Within HSE12s, CoCuSn₂ (112̄0) (space group #187) (4.0 Å thick layer) is found to have a density of states within about 0.2 eV of the Fermi energy of 0.582 states/eV per atom.
Within HSE, substitutional Te on the As site in Al₆AsN₃P₂ (space group #6) (site fraction 1/4) is found to have a theoretical widest DOS gap near the Fermi level EF of 0.227 eV and a theoretical E_LUMO − E_HOMO of 0.000 eV.
Within HSE, a (001)-oriented film of Sb₅Sc₄Ti (~14 Å thick ({100} of the parent cubic lattice)) is found to have a theoretical electronic band gap of 0.00 eV.
Within GGA-PBEsol, substitutional Ge on the Ga site in AlGaPt₂Zr₂ (space group #187) (site fraction 1/6) is found to have a density of states within about 0.4 eV of the Fermi energy of 0.613 states/eV per atom.
Substitutional Co on the Ru site in GePRu₂Sr (space group #107) (site fraction 1/10) was studied in r²SCAN, where its ΔE_sub equals 0.54 eV.
Ni₅PdSe₈ (space group #216) was studied in MACE-MPA-0 (machine-learned potential), where its V/N equals 18.6 Å³ per atom.
Within r²SCAN, C₂Ge₅Si (space group #6) is found to have a formation energy per atom of 0.36 eV atom⁻¹.
Within r²SCAN+SOC, HfIn₄Pd₅ (110) (space group #123) (9.4 Å thick layer) (remark: doubtful: it includes the strain energy of another functional's geometry) is found to have a γ_surf of 0.97 J/m2.
Ir₂VW (space group #74) was studied in GGA-PBEsol, where its density of states within about 0.4 eV of the Fermi energy equals 0.707 states/eV per atom.
Co₃Ni₂RuTa₂ (space group #65) was studied in r²SCAN, where its D_calc equals 12.61 g/cm3, its mean nearest-neighbour distance equals 2.574 angstrom, its a equals 7.351 angstrom, its cell parameter along the b axis equals 7.409 angstrom, its c lattice constant equals 3.660 angstrom and its average nearest-neighbor distance around Co (CN = 12) equals 2.597 angstrom.
Within DFT-LDA, the (010) surface of Ir3B2 (space group Fdd2) (9.0 Å film) (remark: doubtful: it includes the strain energy of another functional's geometry) is found to have a γ_surf of 3.15 J/m2.
Within GGA-PBEsol, CeIn₂La₂ (space group #71) is found to have a spin polarisation in the vicinity of the Fermi level of 45.98 % and a maximum local spin moment of 0.737 μB.
A neutral Al vacancy (next to 2 As and 2 Sb) in In3Al2AsSb4 (space group Imm2) (30-atom cell) was studied in DD-RSH-CAM (remark: doubtful: the moment doesn't fit the electron count, so bands are partly filled on this k-mesh), where its theoretical widest DOS gap near the Fermi level EF equals 0.352 eV, its theoretical E_LUMO − E_HOMO equals 0.000 eV, its net spin magnetic moment per cell equals 1.5 μB and its maximum local spin moment equals 0.190 μB.
Within HSE, a neutral P-on-Ga antisite (site 1 of 4) in In3Ga4P7 (space group R3m) (42-atom cell) is found to have a theoretical widest DOS gap near the Fermi level EF of 0.552 eV and a theoretical E_LUMO − E_HOMO of 0.552 eV.
AlAs₂Ga (112̄0) (space group #164) (11.2 Å thick layer) was studied in r²SCAN+rVV10+SOC (remark: doubtful: it includes the strain energy of another functional's geometry), where its γ_surf equals 0.58 J/m2.
A 2D slab of GeInTe₃ (space group #162) (4L) was studied in SG4, where its conduction band minimum below the vacuum level equals 4.55 eV.
HfMo₆Ta₅ (space group #71) was studied in HSEsol, where its theoretical electronic band gap equals 0.00 eV.
Within r²SCAN, Pd11SiIn4 (space group Immm) (middle pair) is found to have a closest separation of the Si atom pair of 4.159 angstrom.
Within r²SCAN, Al₄Pt₂Ti (112̄0) (space group #166) (10.7 Å thick layer) (remark: doubtful) is found to have a γ_surf of 1.64 J/m2.
PPd₂ (space group #225) was studied in GGA-PBEsol, where its density of states within about 0.2 eV of the Fermi energy equals 0.678 states/eV per atom and its mean magnitude of the group velocity on the Fermi surface equals 5.708 10⁵ m/s.
Within OFR2, AlGa₂P₃ (space group #22) (remark: doubtful: it includes the strain energy of another functional's geometry) is found to have a formation energy per atom of -0.01 eV atom⁻¹.
Within r²SCAN, Ga₄HfV₂ (101) (space group #139) (16.0 Å thick layer) is found to have a density of states within about 0.2 eV of the Fermi energy of 0.525 states/eV per atom.
Within DFT-LDA, BaTaO3 (space group Pm-3m) is found to have a density of states within about 0.4 eV of the Fermi energy of 0.221 states/eV per atom, an arithmetic mean of the Voigt and Reuss shear moduli of 102.7 GPa, a Hill Young's modulus EH of 264.9 GPa, an elastic stiffness c11 of 414.1 GPa, an elastic stiffness c12 of 108.3 GPa and an elastic stiffness c44 of 78.28 GPa.
In experiments on bulk BaCrO4 (Pnma), the band gap is 2.6 eV. BaCrO₄ (110) (space group #141) (8.3 Å thick layer) was studied in HSE12, where its theoretical electronic band gap equals 4.47 eV.